r²SCAN+rVV10 predicts that SnF3 [P-1] has a formation enthalpy of -2.60 eV atom⁻¹.
r2SCAN meta-GGA predicts that Mn$_2$NiSi$_3$ [P2$_1$2$_1$2$_1$, #19] has a formation enthalpy of -0.36 eV atom⁻¹.
r2SCAN meta-GGA predicts that CaSc5V3 [P21/c] has a magnetic moment of 0.31 μB per atom.
r2SCAN meta-GGA predicts that CaAlO$_2$ [I4$_1$/a, #88] has an atomic volume of 18.0 Å^3/atom.
HSE06 hybrid DFT predicts that LiB$_2$C$_5$N [Amm2, #38] has a computed min. direct gap of 0.72 eV.
r²SCAN+rVV10 predicts that La$_2$ZnRhSe$_6$ [P1, #1] has a decomposition energy ΔE$_d$ (compound minus competing phases) of 55 meV atom⁻¹ and a total density of states (TDOS) at E$_F$ of 0.03 per eV per atom.
r²SCAN+rVV10 predicts that VMn2Bi3 [R-3c] has a formation enthalpy of 0.00 eV atom⁻¹.
r2SCAN meta-GGA predicts that RuCu [P-3m1] has an atomic volume of 12.8 Å^3/atom.
r2SCAN meta-GGA gives PbMg$_2$O$_4$ [R3m, #160] a formation enthalpy of -2.10 eV atom⁻¹.
r2SCAN meta-GGA predicts that Cu$_2$RhO$_2$F [P$\bar{3}$m1, #164] has a computed min. direct gap of 1.18 eV.
r2SCAN meta-GGA predicts that BaMnSc$_2$S$_5$ [Cmcm, #63] has a largest atom-resolved magnetic moment of 4.26 Bohr magnetons, a magnetization of 0.00 T and a ferromagnetic stabilization energy relative to the lowest competing magnetic order of -7 meV per magnetic atom.
r²SCAN+rVV10 gives AgRuO(PO$_4$) [P2$_1$2$_1$2$_1$, #19] an atomic volume of 11.6 Å^3/atom.